tetragonal Co4 Pd1 Pt3 (No. 99) | HLE17 | density of states within about 0.2 eV of the Fermi energy: 0.746 states/eV per atom | spin polarisation near the Fermi level: -64.57 % | largest atomic spin magnetic moment: 2.048 μ_B
Nb8Fe (Fmmm), at 8 GPa | DFT-LDA | density of states within about 0.2 eV of the Fermi energy: 0.942 states/eV per atom
Ta2Fe3Co (R-3m), spins parallel | MVS | density of states within about 0.2 eV of the Fermi energy: 1.074 states/eV per atom | spin polarisation near the Fermi level: 10.35 % | largest atomic spin magnetic moment: 2.397 μ_B
cubic Zn2 Zr1 (No. 227), constrained to the ZrCo2 lattice | r2SCAN meta-GGA | density of states within about 0.2 eV of the Fermi energy: 0.980 states/eV per atom
Sr3BiO6 (R-3), -0.5% uniaxial strain along [0001] | OFR2 (remark: doubtful: the average over energy may be far from the value at the Fermi level itself, and can even change the other way) | density of states within about 0.2 eV of the Fermi energy: 1.234 states/eV per atom
hexagonal Co2 Mo3 Ni1 (No. 187) | vdW-DF-C09 | density of states within about 0.2 eV of the Fermi energy: 1.144 states/eV per atom | spin polarisation near the Fermi level: -2.92 % | largest atomic spin magnetic moment: 0.316 μ_B
trigonal Cd2 Pt1 Y3 (No. 164) | SCAN | density of states within about 0.2 eV of the Fermi energy: 0.552 states/eV per atom
NbV4Co (F-43m) | rev-vdW-DF2 | density of states within about 0.2 eV of the Fermi energy: 1.310 states/eV per atom | spin polarisation near the Fermi level: 3.54 % | largest atomic spin magnetic moment: 1.069 μ_B
RuPtCoAl3 (P4mm), +1.5% biaxial strain in the (001) plane | DFT (PBEsol) | density of states within about 0.2 eV of the Fermi energy: 0.336 states/eV per atom | spin polarisation near the Fermi level: 4.21 % | largest atomic spin magnetic moment: 0.350 μ_B | strain-induced change in total energy: 6.030 meV per atom | mean in-plane stress (negative in compression): 5.119 GPa
InAlNSb (P21/m) | AM05 | density of states within about 0.2 eV of the Fermi energy: 0.185 states/eV per atom
tetragonal Ge1 Rh8 (No. 139), biaxial ε_∥ = -3%, (110) plane | HISS | density of states within about 0.2 eV of the Fermi energy: 0.801 states/eV per atom
hexagonal Cu1 O2 V1 (No. 194) | TM | density of states within about 0.2 eV of the Fermi energy: 0.473 states/eV per atom | spin polarisation near the Fermi level: 21.57 % | largest atomic spin magnetic moment: 0.398 μ_B
tetragonal Li1 Nb1 Pt2 (No. 123) | LAK | density of states within about 0.2 eV of the Fermi energy: 0.600 states/eV per atom
NiAs-type beryllium telluride (No. 194), at a pressure of 10 GPa | WC | density of states within about 0.2 eV of the Fermi energy: 0.163 states/eV per atom | Fermi-surface average of v_F: 6.250 10⁵ m/s
hexagonal Al3 Ru1 (No. 194), biaxial ε_∥ = -2%, (11-20) plane | DFT (PBEsol) | density of states within about 0.2 eV of the Fermi energy: 0.281 states/eV per atom | strain-induced change in total energy: 11.62 meV per atom | mean in-plane stress (negative in compression): -6.307 GPa
tetragonal Hf1 Nb1 Zn6 (No. 123) | HSE12s | density of states within about 0.2 eV of the Fermi energy: 0.411 states/eV per atom
orthorhombic Co4 Fe4 Ni1 Pt1 (No. 38) | WC | density of states within about 0.2 eV of the Fermi energy: 1.128 states/eV per atom | spin polarisation near the Fermi level: -31.09 % | largest atomic spin magnetic moment: 2.639 μ_B
cubic Cu7 Nb1 (No. 225) | r2SCAN meta-GGA | density of states within about 0.2 eV of the Fermi energy: 0.447 states/eV per atom | spin polarisation near the Fermi level: 36.31 % | largest atomic spin magnetic moment: 1.048 μ_B
Sc4SiSe3 (Cmmm) | MS2 | density of states within about 0.2 eV of the Fermi energy: 0.415 states/eV per atom
monoclinic Ba2 In1 P1 Sb1 (No. 11), at a pressure of 2 GPa | DFT (PBEsol) | density of states within about 0.2 eV of the Fermi energy: 0.504 states/eV per atom
orthorhombic chrome carbide (No. 63), biaxial ε_∥ = +3%, (001) plane | DFT-LDA | density of states within about 0.2 eV of the Fermi energy: 0.773 states/eV per atom
orthorhombic Cu6 Pd2 Ru1 (No. 71) | r2SCAN meta-GGA (remark: doubtful) | density of states within about 0.2 eV of the Fermi energy: 0.522 states/eV per atom
monoclinic Cu4 Pt3 Sn1 (No. 12) | r2SCAN meta-GGA | density of states within about 0.2 eV of the Fermi energy: 0.310 states/eV per atom
monoclinic Fe3 Te4 (No. 12) | DFT (PBEsol) (remark: not the ground state) | density of states within about 0.2 eV of the Fermi energy: 0.806 states/eV per atom | spin polarisation near the Fermi level: -11.80 % | largest atomic spin magnetic moment: 2.065 μ_B
PdNiGe2 (P21/m) | rev-vdW-DF2 | density of states within about 0.2 eV of the Fermi energy: 0.359 states/eV per atom
Nb2MoCrN4 (P-6m2) | TM | density of states within about 0.2 eV of the Fermi energy: 0.472 states/eV per atom
monoclinic Ag1 Cu8 (No. 12) | DFT-LDA (remark: doubtful) | density of states within about 0.2 eV of the Fermi energy: 0.302 states/eV per atom
monoclinic Ag1 Ni2 Sn6 (No. 12), biaxial ε_∥ = -0.75%, (001) plane | vdW-DF-cx | density of states within about 0.2 eV of the Fermi energy: 0.445 states/eV per atom
RuCoNiSi6 (Imm2), at 6 GPa | r2SCAN meta-GGA | density of states within about 0.2 eV of the Fermi energy: 0.298 states/eV per atom
rhombohedral Cu3 In2 Sn3 (No. 166) | WC | density of states within about 0.2 eV of the Fermi energy: 0.331 states/eV per atom
L21 VNi2Al | rMS-RPBEl | density of states within about 0.2 eV of the Fermi energy: 0.817 states/eV per atom | Fermi-surface average of v_F: 2.607 10⁵ m/s
IrAl2 (Fm-3m) | WC | density of states within about 0.2 eV of the Fermi energy: 0.418 states/eV per atom | Fermi-surface average of v_F: 8.480 10⁵ m/s